Calculated properties

With r2SCAN+SOC, we obtain for the (100) surface of Cd5S3SeTe (space group Imm2) (6.4 Å film) (remark: doubtful: it includes the strain energy of another functional's geometry) a surface energy of 0.41 J/m².
Calculations on a (100)-oriented MnFe2Ni3 surface (space group P4/nmm, no. 129) (d_slab = 3.5 Å) with r²SCAN yield a surface energy of 2.14 J/m².
Calculations on a (110)-oriented Au3Sn2Bi2 surface (space group C2/m, no. 12) (d_slab = 8.1 Å) with PET-MAD-S 1.6 (machine-learned potential) yield a surface energy of 0.49 J/m².
With WC, we obtain for a (10-10)-oriented MgLaNi2As2 surface (space group P-3m1, no. 164) (d_slab = 10.7 Å) (remark: doubtful: it includes the strain energy of another functional's geometry) a surface energy of 1.49 J/m².
Calculations on a (010)-oriented Ca2GaSi surface (space group Amm2, no. 38) (d_slab = 13.2 Å) with PBEsol yield a surface energy of 1.02 J/m².
With HSE12+SOC, we obtain for the (11-20) surface of CsHgBiF6 (space group P312) (6.2 Å film) (remark: doubtful: it includes the strain energy of another functional's geometry) a surface energy of 0.09 J/m².
With r²SCAN, we obtain for the (10-10) surface of AuAlS2 (space group R-3m) (10.2 Å film) a surface energy of 1.14 J/m².
Calculations on a (010)-oriented ordered GaP0.2As0.6Sb0.2 surface (space group Cm, no. 8) (d_slab = 8.1 Å) with LDA (remark: doubtful: it includes the strain energy of another functional's geometry) yield a surface energy of 0.75 J/m².
With HSE06, we obtain for a (0001)-oriented IrPd3As8 surface (space group R-3, no. 148) (d_slab = 3.5 Å) (remark: doubtful: it includes the strain energy of another functional's geometry) a surface energy of 0.82 J/m².
Calculations on the (110) surface of ZrNbO4 (space group I41md) (9.6 Å film) with PBEsol yield a surface energy of 0.97 J/m².
Calculations on the (11-20) surface of TaNbC (space group P3m1) (4.7 Å film) with r²SCAN yield a surface energy of 3.37 J/m².
Calculations on a (10-11)-oriented ScVO3 surface (space group R-3, no. 148) (d_slab = 8.5 Å) with CHGNet 0.3.0 (machine-learned potential) yield a surface energy of 1.12 J/m².